Computed values

The (110) facet of FePt5 (P4/mmm) (thickness t = 7.7 Å) was studied in PBEsol, where its vacuum work function equals 5.48 eV.
The (110) facet of CaPdBi (F-43m) (thickness t = 9.5 Å) was studied in MS-PBEl, where its vacuum work function equals 3.38 eV.
Within WC, a (100)-cut slab of MgHfZn (thickness t ≈ 8 Å) is found to have a vacuum work function of 2.90 eV.
Within PBEsol, the (110) surface of TiPdNiSn (F-43m) (11.0 Å film) is found to have a vacuum work function of 4.49 eV.
Within HSE06, neutral Ag on the Nb site in a sheet of TaNbAgS4 (28-atom supercell) (remark: doubtful) is found to have a vacuum work function of 5.49 eV.
Within r²SCAN, the (010) facet of Sr3Ga4 (Immm) (thickness t = 4.7 Å) is found to have a vacuum work function of 2.00 eV.
Within WC, the (110) facet of LaYAgZn (P4mm) (thickness t = 10.2 Å) is found to have a vacuum work function of 2.55 eV.
The (001) facet of SrPd4Si2 (P4_2/mnm) (thickness t = 7.5 Å) was studied in HSE06, where its vacuum work function equals 3.48 eV.
A 2D sheet of RhSbS3 (P2_1/m) (3-layer) was studied in LDA, where its vacuum work function equals 5.04 eV.
The (100) facet of UAsS (P4/nmm) (thickness t = 5.7 Å) was studied in LDA, where its vacuum work function equals 3.91 eV.
Within LDA, the (110) surface of Nb2IrPd (P4/mmm) (7.9 Å film) is found to have a vacuum work function of 4.15 eV.
Within rVV10, a 2D sheet of NbMo2Se4Te2 (Cm) (1 ML) is found to have a vacuum work function of 5.20 eV.
Within PBEsol, the (110) surface of Sc3BC3 (P4/mmm) (7.0 Å film) is found to have a vacuum work function of 3.79 eV.
The (110) facet of Sr3CaZn2 (P4mm) (thickness t = 10.9 Å) was studied in r²SCAN, where its vacuum work function equals 2.75 eV.
Within rVV10+SOC, a 2D sheet of MnTe2 (P-3m1) (2-layer) is found to have a vacuum work function of 4.74 eV.
The (110) facet of MgIn2Ga (I-4m2) (thickness t = 4.4 Å) was studied in optB88-vdW, where its vacuum work function equals 3.83 eV.